Calculated properties

monoclinic NiV2Se4S2 [C2/m, no. 12] by r2SCAN+rVV10 -> bulk resistivity times mean free path along the axis where the product is largest 295 ×10⁻¹⁶ Ω m²
monoclinic Ta2Mo2C3 [C2/m, no. 12] by r2SCAN meta-GGA -> unscreened plasma frequency 3.99 eV, Fermi velocity vF (rms) 4.29 ×10⁵ m/s, electrical resistivity times electron MFP 14.1 ×10⁻¹⁶ Ω m², lowest plasma frequency ωp 3.58 eV, Drude plasma energy (maximum over directions) 4.28 eV, best-axis ρλ 12.7 ×10⁻¹⁶ Ω m²
Cu6GaGe [Pmm2] by r2SCAN meta-GGA (remark: metallic, and in good metals electrons carry most of the heat) -> ratio of bulk modulus to shear modulus 2.70, speed of sound (longitudinal) 4.97 km/s, transverse sound velocity 2.47 km/s, average speed of sound 2.78 km/s, characteristic Debye temperature Θ 359 K, minimal lattice thermal conductivity (k_min) 1.0 W/(m K)
monoclinic Ti(SeO3)2 [P21/c, no. 14] by r2SCAN meta-GGA -> stiffness coefficient c46 30.4 GPa
orthorhombic C8H6CdCl2N4 [Cmcm, no. 63] by r2SCAN+rVV10 -> Cd 4d orbital occupancy per atom 10, band center ε_4d − E_VBM of occupied Cd states -6.37 eV, C 2p orbital occupancy per atom 2.7, band center ε_2p − E_VBM of occupied C states -5.14 eV, N 2p orbital occupancy per atom 3.3, band center ε_2p − E_VBM of occupied N states -4.07 eV
rhombohedral Hf3Co7Ni2 [R-3m, no. 166] by r2SCAN meta-GGA -> unscreened plasma frequency 3.06 eV, Fermi velocity vF (rms) 3.03 ×10⁵ m/s, electrical resistivity times electron MFP 17.5 ×10⁻¹⁶ Ω m², lowest plasma frequency ωp 2.80 eV, Drude plasma energy (maximum over directions) 3.18 eV, best-axis ρλ 15.4 ×10⁻¹⁶ Ω m²
triclinic La2CoGa2 [P-1, no. 2] by r2SCAN meta-GGA -> average Bader volume of La 24.9 Å^3, average Bader volume of Co 18.9 Å^3, average Bader volume of Ga 24.8 Å^3
tetragonal HfFeCo2B [P4/mmm, no. 123] by r2SCAN meta-GGA -> mean ε2 over 800–2500 nm (interband only, no Drude term) 20